Calculated properties

Formula; Symmetry; Case; Functional; Remark; Highest zone-center phonon frequency [cm⁻¹]
N3Cl; Cmc2_1, no. 36; -; PET-OMAD-S+D3(BJ) (machine-learned potential); "doubtful: it relaxed to a cell whose proportions differ from the given one's by over 8%; without LO-TO splitting"; 2193
Zn3Se2Te; I-4m2, no. 119; -; Stillinger-Weber (force field); without LO-TO splitting; 324
MoAu3; R-3m, no. 166; in the unit cell of MoPd3; r2SCAN; without LO-TO splitting; 255
Ag3Pd; Pm-3m, no. 221; in the unit cell of Ag3Cu; r2SCAN; without LO-TO splitting; 200
NbAg4; I4/m, no. 87; in the unit cell of NbPd4; r2SCAN; without LO-TO splitting; 233
CuAuIn; Imma; -; PBEsol; without LO-TO splitting; 228
Ru2Ni; P-62m; -; MACE-MPA-0 (machine-learned potential); without LO-TO splitting; 204
TiNbCo6; P4/mmm, no. 123; -; PBEsol; without LO-TO splitting; 281
As4S5; P2_1, no. 4; in the unit cell of P4S5; r2SCAN+D3(BJ); without LO-TO splitting; 394
Al5N2P3; R3m, no. 160; -2.4% axial strain in the [11-20] direction; PET-OMAD-S (machine-learned potential); without LO-TO splitting; 674
InBiTe2; R-3m, no. 166; -; r2SCAN; without LO-TO splitting; 104
KNa2CuO2; I4/mmm, no. 139; -; r2SCAN; without LO-TO splitting; 635
ordered TiS0.5Se0.5Te; P3m1, no. 156; in the unit cell of Hf2SSeTe2; r2SCAN+D3(BJ); without LO-TO splitting; 308
MnCoZn4; P4/mmm, no. 123; -2% axial strain in the [100] direction; PBEsol; without LO-TO splitting; 264
Hf2Nb2Al3; P6/mmm; -; PET-OMat-S (machine-learned potential); without LO-TO splitting; 457
Li2CdSiSe2STe; Cm, no. 8; -; PBEsol; without LO-TO splitting; 488
L12 TiIr3; Pm-3m; +2% biaxial strain in the (111) plane; r2SCAN; without LO-TO splitting; 210
cristobalite-type PNO; I2_12_12_1, no. 24; uniaxial strain ∥ [100]: +1.6%, transverse dimensions constant; r2SCAN; without LO-TO splitting; 1290
MgHgSn2P4; I-4; +0.8% uniaxial strain along [001]; MACE-MPA-0 (machine-learned potential); without LO-TO splitting; 346
LaAu4Zn; F-43m, no. 216; -; PET-OMAD-S (machine-learned potential); without LO-TO splitting; 209
Ni2Ga2Al; P-3m1; -; PBEsol; without LO-TO splitting; 361
IrSF; P3m1, no. 156; at 2 GPa; optPBE-vdW; without LO-TO splitting; 457
LN-type ZnSnO3; -; uniaxial strain ∥ [0001]: +2.25%, transverse dimensions constant; PBEsol; without LO-TO splitting; 647
MgBi2O6; P42/mnm; +1% biaxial strain in the (001) plane, other dimensions held; PET-OMat-S (machine-learned potential); without LO-TO splitting; 602